Computed values

α-cristobalite SiO2(101) with 4.9 single silanols per nm², reaction O-H* + Al(OMe)3 → O-Al(OMe)2* + MeOH (first ligand exchange), 1.63 nm² cell by rev-vdW-DF2//r²SCAN+rVV10 (remark: not checked against measurements) -> energy change on reactant adsorption (adsorbed minus separated) -1.77 eV, reaction energy from separated reactants to separated products -1.42 eV, reaction energy at the best site found, after byproduct desorption and relative to the separated reactants -1.60 eV, reaction energy ΔE_r before product desorption, referenced to the separated reactants -2.50 eV, volatile by-product desorption energy 1.08 eV
clean adatom-covered Si(111)-(2×2) surface, reaction GeH3C4H9(g) → GeH2C4H9* + H* (dissociative adsorption; GeH2C4H9 goes to the Si adatom and H to the Si rest atom) at an adatom and the nearest rest atom (bare Si and bare Si), lateral cell area of 1.54 nm² by r²SCAN+rVV10 (remark: not checked against measurements) -> energy of adsorption before reaction, with negative values for bound states -0.54 eV, reaction energy relative to the separated reactants -2.20 eV